[r2SCAN+rVV10] amorphous Ge43Si21S36 (remark: a learned potential made the glass; this method failed its lab check; its conductivities tend to be low): κ_AF at 100 K = 0.226 W m⁻¹ K⁻¹, κ_AF at 150 K = 0.255 W m⁻¹ K⁻¹, κ_AF at 200 K = 0.269 W m⁻¹ K⁻¹, κ_AF at 250 K = 0.276 W m⁻¹ K⁻¹, κ_AF at 400 K = 0.285 W m⁻¹ K⁻¹, κ_AF at 500 K = 0.287 W m⁻¹ K⁻¹
[r2SCAN+rVV10] amorphous Ge5Se63S32 (remark: a learned potential made the glass; this method failed its lab check; its conductivities tend to be low): κ_AF at 100 K = 0.114 W m⁻¹ K⁻¹, κ_AF at 150 K = 0.119 W m⁻¹ K⁻¹, κ_AF at 200 K = 0.121 W m⁻¹ K⁻¹, κ_AF at 250 K = 0.122 W m⁻¹ K⁻¹, κ_AF at 400 K = 0.123 W m⁻¹ K⁻¹, κ_AF at 500 K = 0.123 W m⁻¹ K⁻¹
[r2SCAN+rVV10] glassy In–Zn–Ga–O (16.4 at.% In, 15.5 at.% Zn, 11.2 at.% Ga and 56.9 at.% O) (remark: a learned potential made the glass; this method failed its lab check; its conductivities tend to be low): κ_AF at 100 K = 0.452 W m⁻¹ K⁻¹, κ_AF at 150 K = 0.586 W m⁻¹ K⁻¹, κ_AF at 200 K = 0.677 W m⁻¹ K⁻¹, κ_AF at 250 K = 0.739 W m⁻¹ K⁻¹, κ_AF at 400 K = 0.833 W m⁻¹ K⁻¹, κ_AF at 500 K = 0.861 W m⁻¹ K⁻¹
[r2SCAN+rVV10] glassy Zr–Hf–O (28.7 at.% Zr, 4.7 at.% Hf and 66.7 at.% O) (remark: a learned potential made the glass; this method failed its lab check; its conductivities tend to be low): κ_AF at 100 K = 0.466 W m⁻¹ K⁻¹, κ_AF at 150 K = 0.673 W m⁻¹ K⁻¹, κ_AF at 200 K = 0.822 W m⁻¹ K⁻¹, κ_AF at 250 K = 0.926 W m⁻¹ K⁻¹, κ_AF at 400 K = 1.09 W m⁻¹ K⁻¹, κ_AF at 500 K = 1.14 W m⁻¹ K⁻¹
[r2SCAN+rVV10] glassy B–Ge–Si–O (12.8 at.% B, 12.1 at.% Ge, 10.6 at.% Si and 64.5 at.% O) (remark: a learned potential made the glass; this method failed its lab check; its conductivities tend to be low): κ_AF at 100 K = 0.345 W m⁻¹ K⁻¹, κ_AF at 150 K = 0.435 W m⁻¹ K⁻¹, κ_AF at 200 K = 0.492 W m⁻¹ K⁻¹, κ_AF at 250 K = 0.532 W m⁻¹ K⁻¹, κ_AF at 400 K = 0.607 W m⁻¹ K⁻¹, κ_AF at 500 K = 0.637 W m⁻¹ K⁻¹
[r2SCAN+rVV10] glassy GeTeSe (atomic ratio Ge:Te:Se = 24:22:54) (remark: a learned potential made the glass; this method failed its lab check; its conductivities tend to be low): κ_AF at 100 K = 0.121 W m⁻¹ K⁻¹, κ_AF at 150 K = 0.127 W m⁻¹ K⁻¹, κ_AF at 200 K = 0.130 W m⁻¹ K⁻¹, κ_AF at 250 K = 0.131 W m⁻¹ K⁻¹, κ_AF at 400 K = 0.133 W m⁻¹ K⁻¹, κ_AF at 500 K = 0.134 W m⁻¹ K⁻¹
[r2SCAN+rVV10] glassy Nb–Ta–O (15.1 at.% Nb, 13.4 at.% Ta and 71.4 at.% O) (remark: a learned potential made the glass; the cells have voids; this method failed its lab check; its conductivities tend to be low): κ_AF at 600 K = 0.778 W m⁻¹ K⁻¹
[r2SCAN+rVV10] glassy AsSbTeSe (atomic ratio As:Sb:Te:Se = 5:25:45:25) (remark: a learned potential made the glass; this method failed its lab check; its conductivities tend to be low): κ_AF at 600 K = 0.148 W m⁻¹ K⁻¹